{"compound": "formation of SiF(OH)2(CH2CH2CH3) and SiH3(OH) from Si(OH)2(OSiH3)(CH2CH2CH3) and HF in aqueous solution", "system": "1 M undissociated species in pure water, implicit solvent only", "method": "PBE0-D3(BJ)/SMD//B3LYP-D4", "remark": "checked against only a few measurements; the continuum hydrates HF too weakly", "Gibbs energy of reaction at 25 °C [kJ/mol]": -30.7}
{"compound": "gas-phase ion-pair formation e⁻ + CoH(chd) → Co(chd)⁺ + H⁻ + e⁻", "system": "chd: 1,3-cyclohexadiene", "method": "PBE0-D3(BJ)//ωB97X-D3(BJ)", "remark": "not checked against measurements", "thermochemical threshold energy at 0 K [eV]": 8.24}
{"compound": "SiBrI3(ads) on Mo3Si(110) with Si termination", "method": "detailed balance with unit sticking on RPBE//rev-vdW-DF2", "remark": "the same calculation in rev-vdW-DF2 missed its lab check on binding energies", "log10 of the desorption rate constant in s⁻¹ (200 °C)": 9.0, "log10 of the desorption rate constant in s⁻¹ (300 °C)": 10.5, "log10 of the desorption rate constant in s⁻¹ (400 °C)": 11.4}
{"compound": "amorphous HfO2 film surface with an areal OH density of 6.7/nm²", "system": "reaction [C2H5O]* + Hf(NMe2)4 → NMe2* + [C2H5O]Hf(NMe2)3 (Hf(NMe2)4 = tetrakis(dimethylamido)hafnium) at a full inhibitor layer of ethanol (bound by EtOH + OH* → C2H5O* + H2O; 5.9 per nm²), A = 1.19 nm² per cell", "method": "rev-vdW-DF2//r2SCAN+rVV10", "remark": "not checked against measurements; one patch of a glass that a learned potential made", "reaction energy (from the separated reactants to the adsorbed products) [eV]": -0.18, "reaction energy (from the separated reactants to the separated products) [eV]": 0.42}
{"compound": "H-covered Si(100)-(2×1) at 1 ML (one H per dimer atom)", "system": "reaction Si-H* + Hf(MeCp)2Me(OMe) → Si-Hf(MeCp)2(OMe)* + CH4 (ligand exchange on a hydrogen-ended surface), A = 1.18 nm² per surface cell", "method": "RPBE//r2SCAN+rVV10", "remark": "not checked against measurements; includes a rearrangement after desorption", "overall barrier (largest rise from any state to a later one, desorption included) [eV]": 1.93}
{"compound": "(100) face of β-ZrF4", "system": "ligand transfer F* + GeCl4 → Cl* + GeFCl3, which hands Cl to a top Zr atom (originally bonded to 6 F), surface area of 1.54 nm² per cell", "method": "HSE06-D3(BJ)//r2SCAN+rVV10", "remark": "not checked against measurements", "adsorption energy before reaction (negative if bound) [eV]": -0.58, "reaction energy (from the separated reactants to the separated products) [eV]": 0.35, "reaction energy (from the separated reactants to the adsorbed products, before desorption) [eV]": -0.27, "desorption energy of the gaseous product [eV]": 0.62}
{"compound": "amorphous indium-gallium oxide (1:2 In:Ga)", "system": "In atom (neighbours O at 2.13, 2.13, 2.20, 2.23 and 2.34 Å; H at 1.84 Å; nearest metal Ga at 3.03 Å; 1.84 Å from the defect) at interstitial H (charge -1; as H on metal; nearest metals In at 1.8 Å, Ga at 2.1 Å, Ga at 3.1 Å, Ga at 3.4 Å and Ga at 3.7 Å)", "method": "LAK ΔSCF on r2SCAN geometries", "remark": "not checked against measurements; a learned potential made the glass; usually not the lowest form at this charge; without the cell's charged background, about 0.2 eV higher per unit of positive charge", "core-level In 3d binding-energy shift (relative to its element's mean in the defect-free film) [eV]": -0.75}
{"compound": "SiH4 on W(110) precovered with 0.5 ML O in threefold hollow sites, (2×1) cell", "system": "adsorbed as the whole molecule, 0.88 per square nanometre", "method": "r2SCAN+rVV10", "remark": "at best metastable, as a reacted form is lower in r2SCAN+rVV10", "net Bader charge on the adsorbate [e]": 0.05, "work function change on adsorption [eV]": -0.47}
{"compound": "isolated neutral Se–Te atom pair", "system": "ΔE = E_pair − ΣE_atom, lowest electronic state identified", "method": "scalar-relativistic LDA", "remark": "not checked against measurements", "interaction energy (0.3 Å apart) [eV]": 10432.2, "interaction energy (0.35 Å apart) [eV]": 7085.3, "interaction energy (0.4 Å apart) [eV]": 4976.4, "interaction energy (0.45 Å apart) [eV]": 3501.6, "interaction energy (0.5 Å apart) [eV]": 2538.5, "interaction energy (0.6 Å apart) [eV]": 1440.0}
{"compound": "SiH4(a) → SiH3(a) + H(a) on Si-terminated t-MoSi2(112) predosed to a coverage of 14.5 F atoms/nm²", "system": "in-plane cell area 1.24 nm²", "method": "RPBE//rev-vdW-DF2", "remark": "the surface itself rearranges; the layer rearranges into a higher form than its reference, and a lower one may exist; an adsorbed state may be short-lived; the layer has a lower arrangement that the search missed; the barrier may be too high, as the path starts above the reactants' lowest state; the saddle has no imaginary mode on a rigid slab; may include a further rebuilding of the surface", "reverse activation barrier from the separately adsorbed products [eV]": 1.18}
{"compound": "amorphous indium-zinc oxide (1:3 In:Zn)", "system": "In atom (bonded to 5 O; 2.09 Å from the defect) at an O vacancy holding one H (charge +1; as H on metal; the missing O was bonded to 1 In and 3 Zn; nearest metals Zn at 1.7 Å, In at 2.1 Å, Zn at 2.2 Å, Zn at 2.5 Å and Zn at 3.1 Å)", "method": "DFT-r2SCAN", "remark": "such values missed their lab check, which had only other elements; a learned potential made the glass", "quadrupole coupling C_Q of ¹¹⁵In [MHz]": 113, "field-gradient asymmetry η": 0.41}
{"compound": "CH3C(CH2)CH2 adsorbed on the N termination of epsilon-TaN(10-11)", "method": "RPBE//rev-vdW-DF2", "remark": "the same calculation in rev-vdW-DF2 missed its lab check", "formation energy (against CH4(g) and H2(g)) [eV]": 3.39}
{"compound": "Si dangling bond (backed by two O and one Si) with added F near the interface of SiO2 on Si0.75Ge0.25(110) strained to Si", "system": "within non-crystalline SiO2, 1.4 Å from interface no. 1", "method": "DFT-HSE06", "remark": "one site in one model; shallow levels aren't counted; a lower structure may be missing", "stable charge across the gap of Si0.75Ge0.25 [e]": 0.00}
{"compound": "bare TiN(100)", "system": "reaction [C2H6N]* + Ru(chd)(CO)3 → [C2H6N]Ru(chd)(CO)2* + CO (Ru(chd)(CO)3 = tricarbonyl(1,3-cyclohexadiene)ruthenium) at a full inhibitor layer of bis(dimethylamino)dimethylsilane (bound by SiMe2(NMe2)2 → SiC4H12N* + C2H6N*; 1.1 per nm²), 1.78 nm² cell", "method": "r2SCAN+rVV10", "remark": "not checked against measurements; its electronic state is in doubt", "reaction energy (from the separated reactants to the adsorbed products) [eV]": 0.42, "reaction energy (from the separated reactants to the separated products) [eV]": 0.55}
{"compound": "reaction Ru(acac)2(CO)2(g) + SiH3CH3(g) → RuSi(s) + 7/5 CH2CCCCH2(g) + 6 CO(g) + 36/5 H2(g)", "system": "acac: acetylacetonate", "method": "r2SCAN+rVV10//rev-vdW-DF2", "remark": "this method missed its lab check, putting depositions too far uphill", "electronic reaction energy [eV]": 14.65, "reaction free energy with each gas at 1 bar (200 °C) [eV]": 4.34, "reaction free energy with each gas at 1 bar (300 °C) [eV]": 2.56, "reaction free energy with each gas at 1 bar (400 °C) [eV]": 0.78}
{"compound": "HfO2, tetragonal, S.G. P42/nmc, 18.8% of cation sites occupied by Ti", "system": "zero stress, one Hf26Ti6O64 special quasirandom structure (SQS)", "method": "DFT-r2SCAN", "remark": "not checked against measurements; the tetragonal cell is distorted, and is tetragonal only on average; the cell is held, and may deform if free", "mean optical permittivity": 4.91}